Compound; Case; Theory; Remark; Core-level Sb 3d5/2 binding-energy shift (relative to Sb bonded to 3 O in gaseous Sb(OEt)3) [eV]
hydroxylated α-Al2O3(0001), with 15.3 bridging OH per nm²; "Sb atom (in C4H10O2Sb; bonded to 2 O, and to O of the surface) of the adsorbed product of the step O-H* + Sb(OEt)3 → O-Sb(OEt)2* + EtOH, coverage 0.73 per nm²"; PBEsol ΔSCF on r²SCAN+rVV10 geometries; "not checked against measurements; the product may have lower forms; less sure, as electrons probably drifted into a level that the hole pulls down"; -1.63